Na3SbO4 (space group I-43m) / SevenNet-l3i5+D3(BJ) (machine-learned potential) (remark: without LO-TO splitting) / highest phonon wavenumber at q = 0 (without LO–TO splitting) 688 cm⁻¹
CoCu2 (space group #164) / BLYP (remark: without LO-TO splitting) / highest phonon wavenumber at q = 0 (without LO–TO splitting) 222 cm⁻¹
Zn2SbFe3O8 (space group R-3m) / PBEsol (remark: without LO-TO splitting) / highest phonon wavenumber at q = 0 (without LO–TO splitting) 624 cm⁻¹
In3Au2Sb5 (space group C2/m) / PET-MAD-S 1.6 (machine-learned potential) (remark: without LO-TO splitting) / highest phonon wavenumber at q = 0 (without LO–TO splitting) 133 cm⁻¹
Sr3TiSiO7 (space group I4mm) / MACE-MPA-0+D3(BJ) (machine-learned potential) (remark: without LO-TO splitting) / highest phonon wavenumber at q = 0 (without LO–TO splitting) 744 cm⁻¹
Li2MoSe4 (space group #227) / PBEsol (remark: without LO-TO splitting) / highest phonon wavenumber at q = 0 (without LO–TO splitting) 339 cm⁻¹
As3BiGa3In (space group #160) / MACE-MPA-0 (machine-learned potential) (remark: without LO-TO splitting) / highest phonon wavenumber at q = 0 (without LO–TO splitting) 239 cm⁻¹
Co2PdPt (space group #156) / PBEsol (remark: without LO-TO splitting) / highest phonon wavenumber at q = 0 (without LO–TO splitting) 301 cm⁻¹
TiNi2In (space group P4/mmm) / PBEsol (remark: without LO-TO splitting) / highest phonon wavenumber at q = 0 (without LO–TO splitting) 286 cm⁻¹
LiSbSe2 (space group R-3m) / PET-OMat-S (machine-learned potential) (remark: without LO-TO splitting) / highest phonon wavenumber at q = 0 (without LO–TO splitting) 230 cm⁻¹
Fe2Nb3V3 (space group #12) / PET-OMat-S (machine-learned potential) (remark: without LO-TO splitting) / highest phonon wavenumber at q = 0 (without LO–TO splitting) 307 cm⁻¹
Ag2MgTi4Zn (space group #166) / PET-OMat-S (machine-learned potential) (remark: without LO-TO splitting) / highest phonon wavenumber at q = 0 (without LO–TO splitting) 284 cm⁻¹
SnHg2ZnTe4 (space group P-4m2) / PBEsol (remark: without LO-TO splitting) / highest phonon wavenumber at q = 0 (without LO–TO splitting) 170 cm⁻¹
Ag2AsCs4Sb (space group #38) / PET-OMat-S (machine-learned potential) (remark: without LO-TO splitting) / highest phonon wavenumber at q = 0 (without LO–TO splitting) 194 cm⁻¹
ordered Si0.5Sn0.5 (space group #186), biaxially strained by +1% in the (0001) plane / GFN1-xTB (tight binding) (remark: without LO-TO splitting) / highest phonon wavenumber at q = 0 (without LO–TO splitting) 356 cm⁻¹
Co6NiRu (space group #25) / MACE-MPA-0 (machine-learned potential) (remark: without LO-TO splitting) / highest phonon wavenumber at q = 0 (without LO–TO splitting) 268 cm⁻¹